DFT results

Within HSE06+D3, T′-Nd2CuO4 in I4/mmm (remark: 4f levels left out) is found to have a calculated band gap of 2.39 eV.
LBO (lithium triborate) was studied in HSE06 hybrid DFT, where its calculated least direct gap equals 8.32 eV. Experiment gives LiB3O5 (Pna21) a band gap of 7.75 eV (298 K, direct).